First-principles data

With DFT-r2SCAN, we obtain for tetragonal Mo3Ag2Si5 [P4/nmm, No. 129] a ΔHf of -0.32 eV per atom.

With DFT-r2SCAN, we obtain for tetragonal La5V12Al14 [P-4m2, No. 115] a ΔHf of -0.16 eV per atom.

Calculations on monoclinic SrMn2Ge [C2/m, No. 12] with DFT-r2SCAN yield a ΔHf of -0.34 eV per atom.

Calculations on RbK2I2 [P4/nmm] with rev-vdW-DF2 yield a ΔHf of -1.19 eV per atom.

Calculations on trigonal InSnBSe5 [P3, No. 143] with r2SCAN+rVV10 yield a ΔHf of -0.39 eV per atom.

With DFT-r2SCAN, we obtain for hexagonal InNb6Te3Se5 [P-6, No. 174] a ΔHf of -0.78 eV per atom.

Calculations on monoclinic SrRu2S5 [P21, No. 4] with DFT-r2SCAN yield a ΔHf of -0.89 eV per atom.

Calculations on orthorhombic calcium scandate [Cmcm, No. 63] with DFT-r2SCAN yield a ΔHf of -3.68 eV per atom.

With DFT-r2SCAN, we obtain for tetragonal La5Ti4N10 [I4/mmm, No. 139] a ΔHf of -1.71 eV per atom.

Calculations on monoclinic AgAsSe2 [Cm, No. 8] (non-spin-polarized) with r2SCAN+rVV10 yield a ΔHf of -0.10 eV per atom. Measurements on AgAsSe2 (phase not stated) find a formation enthalpy of -54.4 kJ/mol (298 K, EMF).

Calculations on tetragonal Y2MgO4 [P4/mmm, No. 123] with DFT-r2SCAN yield a ΔHf of -3.29 eV per atom.

Calculations on tetragonal TiCrIr2 [I4/mmm, No. 139] with DFT-PBEsol yield a ΔHf of -0.48 eV per atom.